r2SCAN run on Sn2Zn3Pt2 (P63/mmc, hexagonal) finished: average partial charge on platinum by Bader partitioning = -1.30 e, average partial charge on zinc by Bader partitioning = 0.42 e, average partial charge on tin by Bader partitioning = 0.68 e
r2SCAN run on Be2Re (P63/mmc, hexagonal) finished: average partial charge on rhenium by Bader partitioning = -2.27 e
r2SCAN run on PdNbS2 (P63/mmc, hexagonal) finished: average partial charge on palladium by Bader partitioning = 0.18 e, average partial charge on niobium by Bader partitioning = 1.56 e, average partial charge on sulfur by Bader partitioning = -0.87 e
r2SCAN run on Cu15Ni (P-6m2, hexagonal) finished: average partial charge on nickel by Bader partitioning = -0.09 e, average partial charge on copper by Bader partitioning = 0.01 e
r2SCAN run on Ti2ZnPbO6 (C2/c, monoclinic) finished: average partial charge on lead by Bader partitioning = 1.47 e, average partial charge on zinc by Bader partitioning = 1.35 e, average partial charge on titanium by Bader partitioning = 2.27 e, average partial charge on oxygen by Bader partitioning = -1.23 e
r2SCAN run on SrAu4Cd2 (I4/mmm) finished: average partial charge on strontium by Bader partitioning = 1.47 e, average partial charge on gold by Bader partitioning = -0.60 e, average partial charge on cadmium by Bader partitioning = 0.47 e
r2SCAN run on Au2NdGe2 (I4/mmm, tetragonal) finished: average partial charge on neodymium by Bader partitioning = 1.63 e, average partial charge on gold by Bader partitioning = -0.70 e, average partial charge on germanium by Bader partitioning = -0.11 e
r2SCAN run on Li8AmO6 (R-3) finished: average partial charge on lithium by Bader partitioning = 0.88 e, average partial charge on americium by Bader partitioning = 2.22 e, average partial charge on oxygen by Bader partitioning = -1.54 e
r2SCAN run on Al3Cu2PdZr3 (P-62m, hexagonal) finished: average partial charge on zirconium by Bader partitioning = 1.48 e, average partial charge on palladium by Bader partitioning = -3.13 e, average partial charge on copper by Bader partitioning = -2.18 e, average partial charge on aluminum by Bader partitioning = 1.02 e
r2SCAN run on Na2Y2O7B2 (P21/c, monoclinic) finished: average partial charge on sodium by Bader partitioning = 0.88 e, average partial charge on yttrium by Bader partitioning = 2.26 e, average partial charge on boron by Bader partitioning = 2.39 e, average partial charge on oxygen by Bader partitioning = -1.58 e
r2SCAN+rVV10 run on NaLiSnAs2 (C2/m) finished: average partial charge on sodium by Bader partitioning = 0.84 e, average partial charge on lithium by Bader partitioning = 0.86 e, average partial charge on tin by Bader partitioning = 0.68 e, average partial charge on arsenic by Bader partitioning = -1.19 e
r2SCAN+rVV10 run on ZnLaBa2Se5 (Cmc21, orthorhombic) finished: average partial charge on barium by Bader partitioning = 1.45 e, average partial charge on lanthanum by Bader partitioning = 1.85 e, average partial charge on zinc by Bader partitioning = 0.75 e, average partial charge on selenium by Bader partitioning = -1.10 e
r2SCAN run on Ga3Pd2RhMg3 (P-62m, hexagonal) finished: average partial charge on magnesium by Bader partitioning = 1.59 e, average partial charge on rhodium by Bader partitioning = -1.33 e, average partial charge on palladium by Bader partitioning = -1.58 e, average partial charge on gallium by Bader partitioning = -0.10 e
r2SCAN run on Cu17Ca2 (R-3m, rhombohedral) finished: average partial charge on calcium by Bader partitioning = 1.40 e, average partial charge on copper by Bader partitioning = -0.17 e
r2SCAN+rVV10 run on C3H4KN9O3 (P-1, triclinic) finished: average partial charge on potassium by Bader partitioning = 0.89 e, average partial charge on carbon by Bader partitioning = 0.94 e, average partial charge on oxygen by Bader partitioning = -0.73 e, average partial charge on nitrogen by Bader partitioning = -0.34 e, average partial charge on hydrogen by Bader partitioning = 0.38 e
r2SCAN run on Y4IrAg3 (R-3m) finished: average partial charge on yttrium by Bader partitioning = 1.62 e, average partial charge on iridium by Bader partitioning = -2.48 e, average partial charge on silver by Bader partitioning = -1.33 e
r2SCAN+rVV10 run on Zn2LaCa2Si2 (R-3m, rhombohedral) finished: average partial charge on calcium by Bader partitioning = 0.93 e, average partial charge on lanthanum by Bader partitioning = 1.45 e, average partial charge on zinc by Bader partitioning = -0.49 e, average partial charge on silicon by Bader partitioning = -1.16 e
r2SCAN run on Sn2MnS4 (Imma, orthorhombic) finished: average partial charge on manganese by Bader partitioning = 1.29 e, average partial charge on tin by Bader partitioning = 1.29 e, average partial charge on sulfur by Bader partitioning = -0.97 e
r2SCAN run on Sc8CP3S4 (R-3m, rhombohedral) finished: average partial charge on scandium by Bader partitioning = 1.71 e, average partial charge on carbon by Bader partitioning = -2.23 e, average partial charge on phosphorus by Bader partitioning = -1.84 e, average partial charge on sulfur by Bader partitioning = -1.48 e
r2SCAN run on ordered Hf0.5Zr1.5C (P-3m1, trigonal) finished: average partial charge on hafnium by Bader partitioning = 0.89 e, average partial charge on zirconium by Bader partitioning = 1.19 e, average partial charge on carbon by Bader partitioning = -2.23 e
r2SCAN+rVV10 run on C14H18Cl4 (P21/c, monoclinic) finished: average partial charge on carbon by Bader partitioning = 0.02 e, average partial charge on hydrogen by Bader partitioning = 0.06 e, average partial charge on chlorine by Bader partitioning = -0.32 e
r2SCAN run on LaPdAu11 (C2/m) finished: average partial charge on lanthanum by Bader partitioning = 1.86 e, average partial charge on palladium by Bader partitioning = -0.02 e, average partial charge on gold by Bader partitioning = -0.17 e
r2SCAN+rVV10 run on SnN2Se2 (C2/m) finished: average partial charge on tin by Bader partitioning = 1.39 e, average partial charge on nitrogen by Bader partitioning = -0.01 e, average partial charge on selenium by Bader partitioning = -0.68 e
r2SCAN run on In4TlS5Br (P21/m, monoclinic) finished: average partial charge on thallium by Bader partitioning = 0.69 e, average partial charge on indium by Bader partitioning = 1.21 e, average partial charge on sulfur by Bader partitioning = -0.98 e, average partial charge on bromine by Bader partitioning = -0.62 e